Computed values

| Crystal | Symmetry | expt. | Method | Result |
|---|---|---|---|---|
| Pd2PtAg | R-3m | - | rev-vdW-DF2 | density 13.79 g/cm³; energy above competing phases 26 meV/atom; states at Fermi level 1.43 per eV per atom |
| strontium metasilicate | P-1, no. 2 | SrSiO3 (hexagonal SrSiO3): density 3.65 g/cm³ (single crystal) | r²SCAN | density 3.66 g/cm³; energy above competing phases 38 meV/atom; cohesive energy 6.23 eV/atom |
| Sc2TiO5 | Cmcm, no. 63 | - | r2SCAN+rVV10 | density 3.64 g/cm³; energy above competing phases 13 meV/atom; cohesive energy 7.15 eV/atom |
| Hf2IrGe | P21/m, no. 11 | - | r²SCAN | density 13.77 g/cm³; energy above competing phases 24 meV/atom; cohesive energy 6.81 eV/atom; states at Fermi level 0.66 per eV per atom |
| TaNbW | Fmm2, no. 42 | - | r²SCAN | density 14.73 g/cm³; energy above competing phases 45 meV/atom; cohesive energy 7.48 eV/atom; states at Fermi level 0.93 per eV per atom |
| CuGa5S8 | P-42m | - | r²SCAN | density 3.85 g/cm³; energy above competing phases 6 meV/atom; cohesive energy 3.76 eV/atom |
| CaPdGe | Pnma | - | r²SCAN | density 6.12 g/cm³; energy above competing phases 27 meV/atom; cohesive energy 4.16 eV/atom; states at Fermi level 0.48 per eV per atom |
| CuZn3InS5 | C2221, no. 20 | - | r2SCAN+rVV10 | density 4.45 g/cm³; energy above competing phases 4 meV/atom; cohesive energy 3.55 eV/atom |
| beta-mercuric chromate | - | HgCrO4 (monoclinic): density 6.06 g/cm³ (298 K) | r2SCAN+rVV10 | density 6.00 g/cm³; energy above competing phases 11 meV/atom; cohesive energy 3.97 eV/atom |
| Ca2FeO4 | Cmce | - | r2SCAN+U | density 3.98 g/cm³; energy above competing phases 1 meV/atom; states at Fermi level 0.09 per eV per atom |
| Ca7LaN3 | P3m1, no. 156 | - | rev-vdW-DF2 | density 2.67 g/cm³; energy above competing phases 39 meV/atom; states at Fermi level 0.47 per eV per atom |
| Hf4CO | P21/c, no. 14 | - | r²SCAN | density 13.11 g/cm³; energy above competing phases 58 meV/atom; cohesive energy 7.34 eV/atom; states at Fermi level 0.31 per eV per atom |
| SrMg2Zn4 | Immm | - | r²SCAN | density 4.52 g/cm³; energy above competing phases 90 meV/atom; cohesive energy 1.70 eV/atom; states at Fermi level 0.39 per eV per atom |
| bismuth orthosilicate | I-43d, no. 220 | density 6.8 g/cm³ (single crystal) | r2SCAN+rVV10 | density 6.87 g/cm³; energy above competing phases -18 meV/atom; cohesive energy 5.32 eV/atom |
| Si2Se | Cmcm, no. 63 | - | optB86b-vdW | density 3.27 g/cm³; energy above competing phases 45 meV/atom; states at Fermi level 0.03 per eV per atom |
| telluronevskite (Bi3TeSe2) | P-3m1 | - | r2SCAN+rVV10 | density 7.98 g/cm³; energy above competing phases 2 meV/atom; cohesive energy 2.91 eV/atom; states at Fermi level 0.049 per eV per atom |